Crystal; Space group; Functional; Remark; Energy relative to the wurtzite structure [meV/atom]
rock-salt CdS; Fm-3m; PBE; doubtful: it includes the strain energy of another functional's geometry; 135.0
zinc telluride; R3m; LDA; -; -5.41
cubic cadmium(II) selenide; F4̄3m; Stillinger-Weber (force field); -; 0.00
B1 zinc monoxide; -; r2SCAN; doubtful: it includes the strain energy of another functional's geometry; 90.60
zincblende boron monophosphide; F4̄3m; PBEsol+D3(BJ); -; -9.40